Simulation summary

Crystal & Symmetry & Theory & Remark & Energy of formation [eV per atom] & measured \\
\hline
Li5Fe7O12 & C2 & PBE+U & - & -1.9 & - \\
α-MoO$_{3}$ & - & SCAN & doubtful: it includes the strain energy of another functional's geometry & -2.1 & formation enthalpy = -745.2 kJ/mol, or -1.931 eV/atom (molybdite, 298 K) \\